{"formula": "rhombohedral Ba3(AsO4)2", "sg": "No. 166", "xc": "DFT (r2SCAN)", "direction-averaged coefficient of linear thermal expansion (CLTE) at 300 K [×10⁻⁶ K⁻¹]": 15.2, "coefficient of thermal expansion at 300 K in the full quasiharmonic approximation [×10⁻⁶ K⁻¹]": 16.9, "Gruneisen constant at 300 K": 1.66, "thermal pressure slope α_V·K_T at 300 K [MPa/K]": 3.4, "zero-point volume expansion [% of volume]": 0.65}